Sn₆V₆Y in P6/mmm was studied in r²SCAN, where its energy of formation equals -0.26 eV per atom.
Within r²SCAN, Cr₂SiO₄ in Fddd is found to have an energy of formation of -2.35 eV per atom.
Within r2SCAN+rVV10, ZnGeSbAs in Cc is found to have an energy of formation of -0.11 eV per atom.
Within r²SCAN, BiTmSr₂O₆ in P2₁/c is found to have an energy of formation of -2.71 eV per atom.
Hf₂KN₃ in Cmcm was studied in r²SCAN, where its energy of formation equals -1.46 eV per atom.
Within r²SCAN, SnCoSc in Pnma (non-spin-polarized) is found to have an energy of formation of -0.41 eV per atom.
InZnAsTe in Pmn2₁ was studied in r2SCAN+rVV10, where its energy of formation equals -0.44 eV per atom.
Within r²SCAN, Ta₁₅CrZn₈N₃₂ in P1 is found to have an energy of formation of -0.94 eV per atom.
Within r²SCAN, ThLu₃ in P6₃/mmc is found to have an energy of formation of 0.05 eV per atom.
Sn₄CuS₈ in F-43m was studied in r²SCAN, where its energy of formation equals -0.46 eV per atom.
Within r2SCAN+rVV10, Ni₄Sb₃Te₅ in R3 is found to have an energy of formation of -0.21 eV per atom.
Within r²SCAN, Na3ErV2O8 in P21/c is found to have an energy of formation of -2.78 eV per atom.